DFT results

Within r2SCAN ΔSCF on r2SCAN+rVV10 geometries, a Ru atom (bonded to 3 Ta of the surface) of reacted RuO4 (split into Ru (on Ta) and 4 × O (on Ta)) on bare θ-TaN(0001), ending in Ta (coverage 1.12 per nm²) (remark: not checked against measurements; the surface is metastable, as it has a lower form; other products may be lower; less sure for a transition metal in a compound) is found to have a core-level Ru 3d5/2 binding-energy shift (relative to Ru bonded to 4 O in gaseous RuO4, after adding the adsorbate-free surface's work function) of -11.31 eV, an initial-state part of the Ru 3d5/2 shift (relative to Ru bonded to 4 O in gaseous RuO4, after adding the adsorbate-free surface's work function) of -7.14 eV and a final-state (screening) part of the Ru 3d5/2 shift (relative to Ru bonded to 4 O in gaseous RuO4, after adding the adsorbate-free surface's work function) of -4.17 eV.

A Ru atom (in a molecule with no bond to the surface; bonded to 10 C) of intact adsorbed Ru(EtCp)2 on hydroxyl-covered monoclinic HfO2(-111) with OH densities of 2.3 nm⁻² (terminal) and 2.3 nm⁻² (bridging) (coverage 0.76 per nm²) was studied in PBEsol ΔSCF on r2SCAN+rVV10 geometries (remark: not checked against measurements; less sure for a transition metal in a compound), where its core-level Ru 3d5/2 binding-energy shift (relative to Ru bonded to 10 C in gaseous Ru(EtCp)2) equals -0.34 eV.